Calculated properties

| formula | system | method | remark | E_f at the electrode's EF (N2 molecule reference) [eV] |
|---|---|---|---|---|
| interstitial N in a stack of monoclinic HfO2(010) between TiN(001) electrodes with 7.5 extra O per nm² | electrode outer plane, interface 1, 9.4×10¹³/cm² | LAK | one site in one model; not checked against measurements | 0.81 |